{"compound": "ScPt2In2", "space_group": "Pmmn", "method": "r2SCAN", "interband ε2 (3 eV)": 9.6, "interband ε2 (5 eV)": 7.3}
{"compound": "Zr3MnGa3Ge2", "space_group": "P-62m", "method": "r2SCAN", "field gradient Vzz (Ge) [×10²¹ V/m²]": -7.23, "field gradient's asymmetry (Ge)": 0.02, "quadrupole coupling size (Ge) [MHz]": 34.2, "highest NQR line (Ge) [MHz]": 5.71}
{"compound": "barium zinc manganese telluride (BaZnMnTe3)", "space_group": "Cmcm, orthorhombic", "method": "r2SCAN+rVV10", "Neel temperature [K]": 28, "mean field temperature [K]": 74, "Curie Weiss temperature [K]": -74, "magnon bandwidth [meV]": 7.7, "fastest magnon speed [km/s]": 6.5}
{"compound": "Nb-Rh-Ir-Pt compound NbRhIrPt", "space_group": "Pmmm, orthorhombic", "method": "r2SCAN", "permittivity at 633 nm (ε1)": 13, "permittivity at 633 nm (ε2)": 46}
{"compound": "cesium copper magnesium chloride (Cs2CuMgCl5)", "space_group": "Cmc21, orthorhombic", "method": "r2SCAN+rVV10", "energy above hull [meV/atom]": 73, "cohesive energy [eV/atom]": 3.47, "density [g/cm³]": 3.36}
{"compound": "K3LuGe2O7", "space_group": "P63/mmc, hexagonal", "method": "r2SCAN shifted to the HSE06 gap", "onset of direct absorption at 1 per μm [eV]": 5.12, "calculated onset above band gap [eV]": 0.28, "onset of direct absorption at 10 per μm [eV]": 6.45, "direct absorption at 589 nm [per μm]": 0.00, "efficiency of an ideal solar cell 0.5 μm thick by direct absorption [%]": 0.0}
{"compound": "Ca2Ni3SnGe", "space_group": "Pmma", "method": "r2SCAN", "states at Fermi level with spin-orbit coupling [per eV per atom]": 0.53}
{"compound": "Ca-Ag-Zn compound Ca2Ag5Zn4", "space_group": "Immm, orthorhombic", "method": "r2SCAN", "mean Bader basin volume (Ca) [Å³]": 14.8, "mean Bader basin volume (Ag) [Å³]": 23.5, "mean Bader basin volume (Zn) [Å³]": 17.8}